Q: What does transition-state theory on optB88-vdW//r2SCAN+rVV10 give for the reaction [C2H5S2]* + HfCl4 → Cl* + [C2H5S2]HfCl3 at a full inhibitor layer of 1,2-ethanedithiol (bound by ethanedithiol + OH* → C2H5S2* + H2O; 3.3 per nm²) on amorphous HfO2 with 6.7 OH/nm² (1.19 nm² surface unit cell, gas-phase pressure of 10 Pa) (remark: not checked against measurements; an unconfirmed saddle; one patch of a glass that a learned potential made; the separated products may be too high; with estimated vibrations)?
A: The log10 of the net turnover frequency in s⁻¹ at 150 °C, neglecting competing reactions is 4.1, the log10 of the net turnover frequency in s⁻¹ at 250 °C, neglecting competing reactions is 4.0 and the log10 of the net turnover frequency in s⁻¹ at 350 °C, neglecting competing reactions is 3.8.